| crystal | case | theory | remark | out-of-plane polar cation-anion offset in cation plane 13 [Å] | out-of-plane polar cation-anion offset in cation plane 14 [Å] | out-of-plane polar cation-anion offset in cation plane 15 [Å] | out-of-plane polar cation-anion offset in cation plane 16 [Å] | out-of-plane polar cation-anion offset in cation plane 17 [Å] |
|---|---|---|---|---|---|---|---|---|
| tetragonal (P4mm) KNbO3(001) sandwiched between SrO-terminated SrVO3(001) electrodes under short-circuit conditions | 17 cation planes thick, ending in NbO2, cubic perovskite SrVO3 strained to fit the film, abrupt single-domain model, planes counted from the interface that the polarization points away from | r²SCAN+rVV10 | not checked against measurements | 0.04 | 0.01 | -0.02 | -0.04 | -0.11 |
| tetragonal (P4mm) BaTiO3(001) sandwiched between RuO2-terminated SrRuO3(001) electrodes under short-circuit conditions | 17 cation planes thick, ending in BaO, cubic perovskite SrRuO3 strained to fit the film, abrupt single-domain model, with La in place of all the outermost cations at its top interface, polarized away from the top interface, planes counted from the interface that the polarization points away from | r²SCAN+rVV10 | not checked against measurements | 0.11 | 0.13 | 0.11 | 0.12 | 0.14 |